DFT results

compound, space group, system, theory, remark, result
Ru6NiCu2Al5, P4mm, -, PET-OMat-S (machine-learned potential), -, elastic tensor component C44 124.3 GPa; Poisson's ratio (Voigt–Reuss–Hill average) 0.307
Mg6LaSc, P4/mmm, -, r2SCAN, -, density of states within about 0.4 eV of the Fermi energy 0.506 states/eV per atom
FeNiSe4, P21/c, "(001) face, d_slab = 11.5 Å", BEEF-vdW, -, net spin moment 0.05 μ_B/atom
Ca2Pd6Sn, P-3m1, -, PBEsol, without LO-TO splitting, highest-frequency Γ mode without LO–TO splitting 255 cm^-1